First-principles data

Cu$_2$HgSiO$_4$ (No. 31), ε_[010] = -1.5%, uniaxial by HSE06 => calculated minimum vertical band gap 0.240 eV
Au$_2$CdSiS$_3$Te (No. 8) by PBEsol (remark: doubtful: the gap is so narrow that the bands may be crossed or inverted) => calculated minimum vertical band gap 0.474 eV
C$_7$H$_5$IO$_2$ (No. 4) by HSE06+D3(BJ) => calculated minimum vertical band gap 3.213 eV
tetragonal CHN (I4mm), at 0.5 GPa by HSE06+D3 => calculated minimum vertical band gap 8.659 eV